First-principles data

Crystal  Space group  Theory  Fully spin-polarised energy range at the top of the valence band [eV]  CBM offset between the two spin channels [eV]
Ti₇O₁₃  P1̄, triclinic  r2SCAN+U  0.17  0.06